Simulation summary

Crystal  Space group  Theory  Remark  Log moment slope with log volume  Hydrostatic bulk modulus [GPa]
monoclinic Gd5 Ru2  C2/c, monoclinic  r²SCAN  -  0.12  58.9
rhombohedral Hf2 Nb3 Ti2  R-3m, rhombohedral  r²SCAN  -  4.45  113
orthorhombic As2 Co1 Mg2 Ru1  Ibam, orthorhombic  r²SCAN  -  2.47  108
Mn2Ni5Si  Pbam  r²SCAN  -  0.42  188
tetragonal Mn1 Nb1 Pd6  P4/mmm, tetragonal  r²SCAN  -  0.15  186
monoclinic Co2 Mg3 Tb4  P2/m, monoclinic  r²SCAN  4f moments left out  1.12  46.1
Sc2Fe3Co  R-3m  r²SCAN  -  0.83  128
tetragonal In1 Ir1 Mg1 Ti1  P4mm, tetragonal  r²SCAN  -  4.71  91.9
monoclinic Mg1 Sr8 Zn2  C2/m, monoclinic  r²SCAN  -  0.84  15.7
tetragonal Ca1 Mg4 Y5  P4/mmm, tetragonal  r²SCAN  -  -0.23  38.3
Y3Co2Pt  P4/mmm  r²SCAN  -  1.26  89.2
tetragonal Ba3 La1 Mg4  P4/mmm, tetragonal  r²SCAN  -  1.55  19.8